First-principles data

CaTlBi (space group F-43m) | PBEsol (remark: doubtful) | density of electronic states g(E) within roughly 0.2 eV on either side of the Fermi level: 0.461 states/eV per atom
TaNb3As2P2 (space group Pmm2) | r2SCAN (remark: doubtful) | density of electronic states g(E) within roughly 0.2 eV on either side of the Fermi level: 0.103 states/eV per atom
V3NbC3Si (space group Immm) | LAK | density of electronic states g(E) within roughly 0.2 eV on either side of the Fermi level: 0.655 states/eV per atom
tungsten phosphide (space group P-6m2), on the lattice of NbP | LDA+SOC | density of electronic states g(E) within roughly 0.2 eV on either side of the Fermi level: 0.436 states/eV per atom | ⟨vF⟩: 6.056 10⁵ m/s